Simulation summary

LAK on r²SCAN geometries gives an In atom (with a share of the trapped electrons; neighbours O at 2.12, 2.22, 2.30 and 2.40 Å; nearest metal Ga at 2.75 Å; 1.8 Å from the defect) at an O vacancy (charge 0; the missing O was bonded to 1 In, 1 Ga and 1 Zn; nearest metals In at 1.8 Å, Ga at 2.0 Å, Zn at 2.2 Å, In at 3.3 Å and In at 3.5 Å) in a-InGaZnO (In:Ga:Zn = 2:3:1) (remark: such values missed their lab check, which had only other elements; a learned potential made the glass; includes a lasting rearrangement of the glass) a ¹¹⁵In NQCC (C_Q) of -350 MHz and a quadrupolar asymmetry of 0.34.
DFT (r2SCAN) predicts that an In atom (with a share of the trapped electrons; neighbours O at 2.12, 2.15, 2.18 and 2.29 Å; nearest metal Ga at 2.66 Å; 1.68 Å from the defect) at an O vacancy with one H 3.4 Å away (charge -1; as H on metal; the missing O was bonded to 3 In and 1 Zn; the metals nearest to the vacant site are Ga at 1.6 Å, In at 1.7 Å, In at 2.4 Å, Zn at 3.0 Å and In at 3.6 Å) in a-InGaZnO (In:Ga:Zn = 2:1:1) (remark: such values missed their lab check, which had only other elements; a learned potential made the glass; metals trap two of the electrons, and in HSE06 such forms are almost never as stable as charge +1) has a ¹¹⁵In NQCC (C_Q) of -205 MHz and a quadrupolar asymmetry of 0.52.
HSE06 on r²SCAN geometries gives an In atom (bonded to 6 O; 2.67 Å from the defect) at interstitial H (charge +1; as a hydroxyl; nearest metals Ga at 2.5 Å, In at 2.7 Å, In at 3.0 Å, Zn at 3.0 Å and Ga at 3.1 Å) in a-InGaZnO (In:Ga:Zn = 1:2:1) (remark: such values missed their lab check, which had only other elements; a learned potential made the glass) a ¹¹⁵In NQCC (C_Q) of 100 MHz.
HSE06 on r²SCAN geometries predicts that an In atom (bonded to 6 O; 3.81 Å from the defect) at interstitial H (charge +1; as a hydroxyl; nearest metals In at 2.4 Å, In at 2.7 Å, In at 2.8 Å, In at 2.9 Å and In at 3.7 Å) in In2O3 (amorphous) (remark: such values missed their lab check, which had only other elements; a learned potential made the glass) has a ¹¹⁵In NQCC (C_Q) of 176 MHz.
r²SCAN with semicore states predicts that an In atom (bonded to 6 O at 2.07 to 2.57 Å) in amorphous In-Zn mixed oxide with a molar In-to-Zn ratio of 2:1 (quenched sample no. 4, free of defects) (remark: such values missed their lab check, which had only other elements; a learned potential made the glass; the sign means little, as η is near 1) has a ¹¹⁵In NQCC (C_Q) of 184 MHz.
LAK on r²SCAN geometries predicts that an In atom (bonded to 5 O; 3.85 Å from the defect) at an O vacancy holding one H (charge +1; as H on metal; the missing O was bonded to 1 In and 2 Ga; nearest metals Ga at 1.7 Å, Ga at 2.1 Å, In at 2.5 Å, Ga at 3.0 Å and Zn at 3.6 Å) in amorphous In-Ga-Zn oxide (In:Ga:Zn = 3:2:1) (remark: such values missed their lab check, which had only other elements; a learned potential made the glass) has a ¹¹⁵In NQCC (C_Q) of 204 MHz.
HSE06 on r²SCAN geometries gives an In atom (neighbours O at 2.15, 2.17, 2.19, 2.26 and 2.42 Å; H at 1.86 Å; nearest metal In at 3.28 Å; 1.86 Å from the defect) at interstitial H (charge -1; as H on metal; nearest metals In at 1.9 Å, In at 2.0 Å, Zn at 2.7 Å, In at 2.9 Å and In at 3.5 Å) in amorphous In-Zn mixed oxide with a molar In-to-Zn ratio of 5:1 (remark: such values missed their lab check, which had only other elements; a learned potential made the glass; usually not the lowest form at this charge; includes a lasting rearrangement of the glass) a ¹¹⁵In NQCC (C_Q) of 248 MHz and a quadrupolar asymmetry of 0.51.
LAK on r²SCAN geometries predicts that an In atom (bonded to 6 O at 2.03 to 2.64 Å) in amorphous In-Zn oxide (In:Zn = 1:1) (defect-free, quenched sample 6) (remark: such values missed their lab check, which had only other elements; a learned potential made the glass) has a ¹¹⁵In NQCC (C_Q) of -381 MHz.
HSE06 on r²SCAN geometries predicts that an In atom (bonded to 5 O; 3.97 Å from the defect) at an O vacancy holding two H (charge 0; as two H on metals; the missing O was bonded to 4 In; nearest metals In at 2.1 Å, In at 2.2 Å, In at 2.5 Å, In at 2.5 Å and Ga at 3.6 Å) in amorphous In-Ga-Zn oxide (In:Ga:Zn = 3:1:2) (remark: such values missed their lab check, which had only other elements; a learned potential made the glass) has a ¹¹⁵In NQCC (C_Q) of -224 MHz.
LAK on r²SCAN geometries predicts that an In atom (bonded to 5 O; 3.88 Å from the defect) at an O vacancy holding one H (charge +1; as H on metal; the missing O was bonded to 3 In and 1 Zn; nearest metals In at 2.2 Å, In at 2.3 Å, Zn at 2.5 Å, In at 2.6 Å and Ga at 3.3 Å) in amorphous In-Ga-Zn oxide (In:Ga:Zn = 4:1:1) (remark: such values missed their lab check, which had only other elements; a learned potential made the glass) has a ¹¹⁵In NQCC (C_Q) of -167 MHz.
LAK on r²SCAN geometries predicts that an In atom (with a share of the trapped electrons; neighbours O at 2.10, 2.14, 2.26, 2.29 and 2.61 Å; nearest metal Zn at 2.87 Å; 1.84 Å from the defect) at an O vacancy with one H 2.3 Å away (charge -1; as H on metal; the missing O was bonded to 2 In and 2 Zn; the metals nearest to the vacant site are Zn at 1.6 Å, In at 1.8 Å, Zn at 1.9 Å, In at 2.3 Å and Ga at 3.4 Å) in amorphous phase of InGaZnO4 (270 K/ps quench) (remark: such values missed their lab check, which had only other elements; a learned potential made the glass; it may ionize in a larger cell; metals trap two of the electrons, and in HSE06 such forms are almost never as stable as charge +1) has a ¹¹⁵In NQCC (C_Q) of 326 MHz and a quadrupolar asymmetry of 0.78.
HSE06 on r²SCAN geometries gives an In atom (bonded to 5 O; 3.75 Å from the defect) at interstitial H (charge -1; as H on metal; nearest metals Ga at 1.8 Å, In at 1.9 Å, Zn at 3.0 Å, In at 3.4 Å and In at 3.4 Å) in a-InGaZnO (In:Ga:Zn = 3:1:1) (remark: such values missed their lab check, which had only other elements; a learned potential made the glass; usually not the lowest form at this charge) a ¹¹⁵In NQCC (C_Q) of -233 MHz.
LAK on r²SCAN geometries gives an In atom (bonded to 5 O; 3.58 Å from the defect) at interstitial H (charge +1; as a hydroxyl; nearest metals Ga at 2.5 Å, In at 2.7 Å, In at 2.7 Å, Ga at 2.8 Å and In at 3.1 Å) in amorphous In-Ga mixed oxide with a molar In-to-Ga ratio of 1:1 (remark: such values missed their lab check, which had only other elements; a learned potential made the glass) a ¹¹⁵In NQCC (C_Q) of 307 MHz.
HSE06 on r²SCAN geometries predicts that an In atom (bonded to 5 O; 3.00 Å from the defect) at an O vacancy (charge +2; the missing O was bonded to 3 In and 1 Zn; nearest metals Zn at 2.2 Å, In at 2.4 Å, In at 2.5 Å, In at 2.6 Å and In at 3.0 Å) in a-InGaZnO (In:Ga:Zn = 5:1:3) (remark: such values missed their lab check, which had only other elements; a learned potential made the glass) has a ¹¹⁵In NQCC (C_Q) of 271 MHz.
DFT (r2SCAN) gives an In atom (with a share of the trapped electrons; neighbours O at 2.08, 2.15, 2.24, 2.41 and 2.48 Å; nearest metal Ga at 2.58 Å; 1.77 Å from the defect) at an O vacancy with one H 4.2 Å away (charge -1; as H on metal; the missing O was bonded to 1 In and 3 Zn; the metals nearest to the vacant site are Ga at 1.5 Å, In at 1.8 Å, Zn at 2.5 Å, Zn at 2.6 Å and Zn at 3.3 Å) in amorphous In-Ga-Zn oxide (In:Ga:Zn = 1:1:4) (remark: such values missed their lab check, which had only other elements; a learned potential made the glass; metals trap two of the electrons, and in HSE06 such forms are almost never as stable as charge +1) a ¹¹⁵In NQCC (C_Q) of 335 MHz and a quadrupolar asymmetry of 0.84.
LAK on r²SCAN geometries gives an In atom (bonded to 5 O; 2.98 Å from the defect) at interstitial H (charge -1; as H on metal; nearest metals Zn at 1.6 Å, Zn at 1.7 Å, In at 3.0 Å, Zn at 3.0 Å and In at 3.1 Å) in amorphous In-Zn oxide (In:Zn = 1:3) (remark: such values missed their lab check, which had only other elements; a learned potential made the glass; the structure isn't a minimum in HSE06; usually not the lowest form at this charge) a ¹¹⁵In NQCC (C_Q) of 215 MHz.
LAK on r²SCAN geometries predicts that an In atom (bonded to 6 O; to 5 O without the defect; 3.78 Å from the defect) at an O vacancy with one H 2.5 Å away (charge -1; as H on metal; the missing O was bonded to 3 In; the metals nearest to the vacant site are In at 1.9 Å, In at 2.2 Å, In at 2.4 Å, In at 2.5 Å and Ga at 3.6 Å) in a-InGaZnO (In:Ga:Zn = 5:1:6) (remark: such values missed their lab check, which had only other elements; a learned potential made the glass; it may ionize in a larger cell; metals trap two of the electrons, and in HSE06 such forms are almost never as stable as charge +1; includes a lasting rearrangement of the glass) has a ¹¹⁵In NQCC (C_Q) of -123 MHz.
LAK on r²SCAN geometries predicts that an In atom (with a share of the trapped electrons; neighbours O at 2.10, 2.14 and 2.15 Å; nearest metal Zn at 2.64 Å; 2.72 Å from the defect) at interstitial H (charge -1; as a hydroxyl; nearest metals Zn at 2.2 Å, Zn at 2.4 Å, Zn at 2.5 Å, In at 2.7 Å and In at 2.7 Å) in amorphous In-Zn mixed oxide with a molar In-to-Zn ratio of 1:2 (remark: such values missed their lab check, which had only other elements; a learned potential made the glass; metals trap two of the electrons, and in HSE06 such forms are almost never as stable as charge +1; includes a lasting rearrangement of the glass) has a ¹¹⁵In NQCC (C_Q) of -196 MHz and a quadrupolar asymmetry of 0.32.
DFT (r2SCAN) predicts that an In atom (bonded to 5 O; 3.21 Å from the defect) at an O vacancy holding one H (charge +1; as H on metal; the missing O was bonded to 2 In and 1 Ga; nearest metals In at 1.8 Å, In at 2.2 Å, Ga at 2.8 Å, In at 3.2 Å and In at 3.6 Å) in amorphous In-Ga-Zn oxide (In:Ga:Zn = 10:1:1) (remark: such values missed their lab check, which had only other elements; a learned potential made the glass) has a ¹¹⁵In NQCC (C_Q) of -223 MHz and a quadrupolar asymmetry of 0.60.
LAK on r²SCAN geometries predicts that an In atom (bonded to 5 O; to 6 O without the defect; 2.50 Å from the defect) at an O vacancy (charge +2; the missing O was bonded to 3 In and 1 Zn; nearest metals In at 2.2 Å, Zn at 2.4 Å, In at 2.4 Å, In at 2.5 Å and Zn at 2.8 Å) in a-InGaZnO (In:Ga:Zn = 2:1:3) (remark: such values missed their lab check, which had only other elements; a learned potential made the glass) has a ¹¹⁵In NQCC (C_Q) of 187 MHz.
DFT (r2SCAN) predicts that an In atom (bonded to 5 O; 2.47 Å from the defect) at an O vacancy (charge +2; the missing O was bonded to 2 In, 1 Ga and 1 Zn; nearest metals Ga at 1.6 Å, Zn at 1.9 Å, In at 2.5 Å, In at 2.7 Å and In at 3.3 Å) in a-InGaZnO (In:Ga:Zn = 2:1:2) (remark: such values missed their lab check, which had only other elements; a learned potential made the glass; includes a lasting rearrangement of the glass) has a ¹¹⁵In NQCC (C_Q) of 136 MHz and a quadrupolar asymmetry of 0.71.
HSE06 on r²SCAN geometries gives an In atom (bonded to 6 O; 3.95 Å from the defect) at an O vacancy (charge +2; the missing O was bonded to 2 In and 2 Ga; nearest metals Ga at 2.0 Å, Ga at 2.1 Å, In at 2.6 Å, In at 2.7 Å and In at 3.6 Å) in amorphous In-Ga mixed oxide with a molar In-to-Ga ratio of 3:1 (remark: such values missed their lab check, which had only other elements; a learned potential made the glass) a ¹¹⁵In NQCC (C_Q) of 224 MHz.
HSE06 on r²SCAN geometries predicts that an In atom (bonded to 5 O; 3.59 Å from the defect) at an O vacancy (charge 0; the missing O was bonded to 4 Zn; nearest metals Zn at 1.6 Å, Zn at 1.7 Å, Zn at 1.8 Å, Zn at 2.0 Å and Zn at 3.4 Å) in amorphous In-Zn mixed oxide with a molar In-to-Zn ratio of 1:5 (remark: such values missed their lab check, which had only other elements; a learned potential made the glass) has a ¹¹⁵In NQCC (C_Q) of -162 MHz.
DFT (r2SCAN) predicts that an In atom (bonded to 5 O and 1 H; to 5 O without the defect; 2.33 Å from the defect) at an O vacancy holding two H (charge 0; as two H on metals; the missing O was bonded to 1 In and 2 Ga; nearest metals Ga at 2.0 Å, In at 2.0 Å, Ga at 2.4 Å, Ga at 3.0 Å and Ga at 3.2 Å) in amorphous In-Ga oxide (In:Ga = 1:5) (remark: such values missed their lab check, which had only other elements; a learned potential made the glass) has a ¹¹⁵In NQCC (C_Q) of -266 MHz and a quadrupolar asymmetry of 0.65.